Calculated properties

- orthorhombic F1 N1 Ta1 [Cmmm]: DFT (PBE) (remark: doubtful: it includes the strain energy of another functional's geometry) formation energy from the elements -1.59 eV per atom
- monoclinic Ge2 Ni2 O7 [C2/m]: PBE+U formation energy from the elements -1.47 eV per atom
- rhombohedral Ca1 Pb1 S2 [R-3m]: SevenNet-0 (machine-learned potential) formation energy from the elements -1.33 eV per atom
- tetragonal Ca1 O9 Sr2 Ta3 [P4/mmm]: PW91 (remark: doubtful: it includes the strain energy of another functional's geometry) formation energy from the elements -2.93 eV per atom
- VHfCN [I-4m2]: rev-vdW-DF2 (remark: doubtful: it includes the strain energy of another functional's geometry) formation energy from the elements -1.15 eV per atom
- tetragonal Cl4 F2 K3 Sc1 [I4/mmm]: PET-MAD-S 1.6 (machine-learned potential) formation energy from the elements -2.63 eV per atom
- tetragonal Ag1 Ga1 Sn1 [I4mm]: DFT (PBEsol) formation energy from the elements 0.04 eV per atom
- hexagonal Co3 Mn1 [P63/mmc]: DFT-LDA (remark: doubtful: it includes the strain energy of another functional's geometry) formation energy from the elements -0.02 eV per atom
- Co2CSe [Pmn21]: revPBE (remark: doubtful: it includes the strain energy of another functional's geometry) formation energy from the elements 0.21 eV per atom
- cubic Ga1 Ge1 Sc3 [Pm-3m]: rev-vdW-DF2 formation energy from the elements -0.16 eV per atom
- cubic C4 Si1 Sn3 [P-43m]: optB86b-vdW formation energy from the elements 0.53 eV per atom
- hexagonal Al1 C1 In1 Zr1 [P-6m2]: PET-OMat-S (machine-learned potential) formation energy from the elements -0.28 eV per atom